First-principles data

| Compound | Case | Functional | Remark | Activation energy Ea, referenced to the adsorbed state [eV] | Transition-state energy relative to the separated reactants [eV] | Barrier for the reverse step, starting from the adsorbed products [eV] | Overall barrier including desorption (largest rise from any state to a later one) [eV] |
|---|---|---|---|---|---|---|---|
| Si(100)-(2×1), with one F on each dimer atom | etch step (*Si)SiF3 + HF(g) → *SiH + SiF4(g) (HF breaking the last Si-Si back bond; once the site has reacted with 2 F2; Ge in place of one of the site's Si neighbours), 1.18 nm² cell | RPBE//r2SCAN+rVV10 | r2SCAN+rVV10 missed its lab check on barriers | 1.34 | 1.55 | 3.31 | 1.55 |